## CoSnTeO₆(0001) surface (#163), top layer a half layer of Co, then 3 O, from the bulk band edges
r2SCAN+U results
E_vac − E_CBM: 5.18 eV

## RbReO₄ (rubidium perrhenate) (#88), (001) slab, top layer 2 O, then RbRe, from the bulk band edges
DFT (r2SCAN) results
E_vac − E_CBM: 3.16 eV

## β-copper pyrovanadate(111̄) surface (#15), top layer CuO₃, then CuO, from the bulk band edges
hybrid DFT (HSE06) results
E_vac − E_CBM: 4.44 eV

## SrCo₃(P₂O₇)₂(100) surface (#14), top layer O (out of PO), then a half layer of Sr, P (out of PO) and O, from the bulk band edges
r2SCAN+U results
E_vac − E_CBM: 3.23 eV

## Ni₂Mn₃O₈ (nickel manganese oxide) (#12), (110) slab, top layer O, then O and Ni, from the bulk band edges
hybrid DFT (HSE06) results
E_vac − E_CBM: 4.64 eV

## LiSbS₂(101̄1) surface (#148), top layer Sb, then S, from the bulk band edges
hybrid DFT (HSE06) results
E_vac − E_CBM: 3.75 eV

## C₇H₇NO₅U(011̄) surface (#2), top layer H (out of CH), then H, C, a half layer of C, H, C, O, C (out of CH) and HN, from the bulk band edges
r2SCAN+rVV10 results
E_vac − E_CBM: 3.91 eV

## Sr₈Bi₄OF₂(101) surface (#139), top layer SrO, then Sr, from the bulk band edges
hybrid DFT (HSE06) results
E_vac − E_CBM: 1.15 eV